DFT results

With DFT-r2SCAN, we obtain for the vacancy–O complex (V(Al)–O(N)) in w-aluminum nitride a lowest energy found relative to the nearest pair (charge -2, 3.08 Å apart) of 1.60 eV, a lowest energy found relative to the nearest pair (charge -2, 3.64 Å apart) of 1.65 eV and a lowest energy found relative to the nearest pair (charge -2, 4.37 Å apart) of 1.64 eV.
Calculations on the Si–In complex (Si(Ga)–In(Ga)) in wurtzite gallium(III) nitride in P6_3mc with DFT-r2SCAN yield a lowest energy found relative to the nearest pair (charge +1, 4.5 Å apart) of 0.10 eV.
Calculations on C on O's site next to Mg on Zr's site in monoclinic ZrO2 in P21/c with DFT-r2SCAN yield a lowest energy found relative to the nearest pair (charge -4, 3.88 Å apart) of -0.70 eV, a lowest energy found relative to the nearest pair (charge -4, 4.05 Å apart) of -0.59 eV, a lowest energy found relative to the nearest pair (charge -4, 4.27 Å apart) of -0.71 eV, a lowest energy found relative to the nearest pair (charge -4, 4.4 Å apart) of -0.77 eV, a lowest energy found relative to the nearest pair (charge -4, 4.47 Å apart) of -0.66 eV and a lowest energy found relative to the nearest pair (charge -4, 4.52 Å apart) of -0.56 eV.
Calculations on the Zn–Zn complex (Zn(In)–Zn(In)) in zinc blende indium(III) phosphide with DFT-r2SCAN yield a lowest energy found relative to the nearest pair (charge -2, 5.91 Å apart) of -0.10 eV.
With DFT-r2SCAN, we obtain for the N–Al complex (N(C)–Al(C)) in carbon in Fd-3m a lowest energy found relative to the nearest pair (charge 0, 2.52 Å apart) of 2.25 eV, a lowest energy found relative to the nearest pair (charge 0, 2.95 Å apart) of 2.31 eV and a lowest energy found relative to the nearest pair (charge 0, 3.56 Å apart) of 2.44 eV.
Calculations on the vacancy–Na complex (V(Zn)–Na(Zn)) in wurtzite zinc(II) oxide in P6_3mc with DFT-r2SCAN yield a lowest energy found relative to the nearest pair (charge -3, 4.56 Å apart) of -0.21 eV.
With DFT-r2SCAN, we obtain for C on O's site next to In on Hf's site in monoclinic HfO2 in P21/c a lowest energy found relative to the nearest pair (charge -3, 3.84 Å apart) of 0.09 eV, a lowest energy found relative to the nearest pair (charge -3, 4.02 Å apart) of 0.17 eV, a lowest energy found relative to the nearest pair (charge -3, 4.24 Å apart) of 0.10 eV, a lowest energy found relative to the nearest pair (charge -3, 4.36 Å apart) of 0.08 eV, a lowest energy found relative to the nearest pair (charge -3, 4.45 Å apart) of 0.13 eV and a lowest energy found relative to the nearest pair (charge -3, 4.49 Å apart) of 0.23 eV.
Calculations on P on Ge's site next to P on Si's site in zinc-blende SiGe in F-43m (an ordered alloy) with DFT-r2SCAN (remark: P_Ge–P_Si(+2) can rearrange into a lower defect; P_Ge–P_Si can rearrange into a lower defect) yield a lowest energy found relative to the nearest pair (charge +2, 4.6 Å apart) of -0.55 eV.
With DFT-r2SCAN, we obtain for Hf on Ga's site next to N on O's site in beta-Ga2O3 in C2/m a lowest energy found relative to the nearest pair (charge 0, 3.64 Å apart) of -0.01 eV.
Calculations on Ge on Al's site next to Zr on Al's site in α-Al2O3 in R-3c with DFT-r2SCAN yield a lowest energy found relative to the nearest pair (charge +2, 3.85 Å apart) of 0.05 eV.
Calculations on the Sn–Si complex (Sn(In)–Si(In)) in cubic indium sesquioxide with DFT-r2SCAN yield a lowest energy found relative to the nearest pair (charge +2, 5.08 Å apart) of 0.17 eV and a lowest energy found relative to the nearest pair (charge +2, 5.13 Å apart) of 0.10 eV.
With DFT-r2SCAN, we obtain for the Sn–Be complex (Sn(Ga)–Be(Ga)) in zinc blende gallium(III) arsenide in F-43m a lowest energy found relative to the nearest pair (charge 0, 5.67 Å apart) of 0.09 eV.